Simulation summary

r²SCAN+rVV10 run on Mo3Bi [I4/mmm, tetragonal] finished: magnetic moment = 0.00 μB per atom
r²SCAN run on HfMoRu [Cmcm, orthorhombic] finished: magnetic moment = 0.00 μB per atom
r²SCAN+U+rVV10 run on manganese monofluoride [P-4m2, tetragonal] finished: magnetic moment = 0.00 μB per atom
SCAN run on antiperovskite La3AlC finished: magnetic moment = 0.00 μB per atom
r²SCAN run on platinum monoboride [P6_3/mmc, hexagonal] finished: magnetic moment = 0.00 μB per atom
r²SCAN+rVV10 run on NiSi2Sb [P3m1, trigonal] finished: magnetic moment = 0.00 μB per atom
r²SCAN run on La15Ge9O [P63mc] (remark: the magnetic order is undecided) finished: magnetic moment = 0.11 μB per atom
r²SCAN run on Fe2Pd3CuAl6 [P-3m1, trigonal] finished: magnetic moment = 0.00 μB per atom
r²SCAN run on Co6Pd3Se8 [R-3m, rhombohedral] finished: magnetic moment = 0.00 μB per atom
r²SCAN+rVV10 run on Au2MoO4(CO2) [P-1, triclinic] finished: magnetic moment = 0.00 μB per atom
r²SCAN+rVV10 run on Cu2AsF [P1] finished: magnetic moment = 0.00 μB per atom
r²SCAN+rVV10 run on BeTiN2 [P-4m2, tetragonal] finished: magnetic moment = 0.00 μB per atom
r²SCAN+rVV10 run on ZnMn2SiS5 [C2] finished: magnetic moment = 0.00 μB per atom
r²SCAN+rVV10 run on Na2OsF7 [Fd-3m, cubic] finished: magnetic moment = 0.00 μB per atom
r²SCAN run on LiFeTe2 [P-3m1, trigonal] finished: magnetic moment = 0.00 μB per atom
r²SCAN+rVV10 run on CuCoIn2Se5 [P2_1/c, monoclinic] (remark: the magnetic order is undecided) finished: magnetic moment = 0.00 μB per atom
r²SCAN run on MoGa2B [P2/c, monoclinic] finished: magnetic moment = 0.00 μB per atom
r²SCAN+rVV10 run on PdTa2O7 [P2_1/c, monoclinic] finished: magnetic moment = 0.00 μB per atom
r²SCAN+U+rVV10 run on AgFeO(SeO3) [Pnma] finished: magnetic moment = 0.00 μB per atom
r²SCAN+rVV10 run on MnFeSe2I [P2_1/c, monoclinic] finished: magnetic moment = 0.00 μB per atom
r²SCAN+U run on NiMoO3 [P-1, triclinic] (remark: the magnetic order is undecided) finished: magnetic moment = 0.00 μB per atom
r²SCAN run on AlF3 [P6322] finished: magnetic moment = 0.00 μB per atom
r²SCAN run on Ag2CdGeO4 [Pbcn, orthorhombic] finished: magnetic moment = 0.00 μB per atom
r²SCAN+rVV10 run on LiCrVSe4 [Imma, orthorhombic] finished: magnetic moment = 0.58 μB per atom